First-principles data

Calculations on a Zn atom (neighbours O at 1.88, 1.89, 1.96 and 2.26 Å; nearest metal Ga at 2.83 Å; 3.77 Å from the defect) at interstitial H (charge +1; as a hydroxyl; nearest metals Ga at 2.2 Å, Zn at 2.3 Å, Zn at 2.4 Å, In at 3.1 Å and Ga at 3.1 Å) in low-density amorphous InGaZnO4 (4.75 g/cm³) with HSE06 ΔSCF on r²SCAN geometries (remark: not checked against measurements; a learned potential made the glass; includes a lasting rearrangement of the glass; without the cell's charged background, about 0.2 eV higher per unit of positive charge) yield a core-electron binding energy shift ΔCEBE of Zn 2p from the Zn mean in the defect-free film of 0.41 eV.